We ran r²SCAN+rVV10 on SiH2I2 adsorbed on Si(111), with one Cl on each top Si atom (coverage 0.87 per nm², intact) and found that its closest nonbonded contact between adsorbate I and surface Cl is 3.94 Å, its largest I-Si bond length change upon adsorption is 0.003 Å and its largest Si-H bond length change upon adsorption is 0.001 Å.